DFT results

1. SmTh (No. 227): r²SCAN ρ 9.73 g/cm³, electronic density of states at the Fermi level N(EF) 1.34 per eV per atom
2. Ru3B (P-6m2): r²SCAN ρ 11.00 g/cm³, energy above the convex hull of competing phases 86 meV/atom, atomization energy per atom 6.36 eV per atom, electronic density of states at the Fermi level N(EF) 0.77 per eV per atom
3. LiBi2 (No. 139): r2SCAN+rVV10 ρ 9.13 g/cm³, atomization energy per atom 2.44 eV per atom, electronic density of states at the Fermi level N(EF) 0.35 per eV per atom
4. LiPt2Ge (No. 225): r²SCAN ρ 14.08 g/cm³, electronic density of states at the Fermi level N(EF) 0.49 per eV per atom
5. CsAg3S8 (No. 166): r²SCAN ρ 3.48 g/cm³, energy above the convex hull of competing phases 135 meV/atom, atomization energy per atom 2.89 eV per atom
6. UTeO5 (Ama2): r2SCAN+rVV10 ρ 6.25 g/cm³, atomization energy per atom 5.57 eV per atom; vs measured: UTeO5 (schmitterite): density = 6.88 g/cm³
7. Ni4BeB4 (C2/m): r²SCAN ρ 6.75 g/cm³, energy above the convex hull of competing phases 54 meV/atom, atomization energy per atom 5.46 eV per atom, electronic density of states at the Fermi level N(EF) 0.26 per eV per atom
8. Y4NiCu3Si4 (No. 187): r²SCAN ρ 5.37 g/cm³, energy above the convex hull of competing phases 4 meV/atom, atomization energy per atom 5.05 eV per atom, electronic density of states at the Fermi level N(EF) 0.25 per eV per atom
9. Zr4C3H (No. 166): r²SCAN ρ 6.42 g/cm³, energy above the convex hull of competing phases 76 meV/atom, atomization energy per atom 6.87 eV per atom, electronic density of states at the Fermi level N(EF) 0.39 per eV per atom
10. ordered Ta0.5Nb0.5S3 (No. 6): PBE ρ 4.83 g/cm³, energy above the convex hull of competing phases 48 meV/atom, atomization energy per atom 4.96 eV per atom, electronic density of states at the Fermi level N(EF) 0.28 per eV per atom
11. RbReO2Cl4 (No. 1), no spin: r2SCAN+rVV10 ρ 3.78 g/cm³, atomization energy per atom 3.92 eV per atom
12. GeTe (No. 186): r2SCAN+rVV10 ρ 4.45 g/cm³, energy above the convex hull of competing phases 156 meV/atom, atomization energy per atom 3.20 eV per atom; vs measured: GeTe (R3m): density = 6.14 g/cm³, cohesive energy = 589 kJ/mol (heats of formation)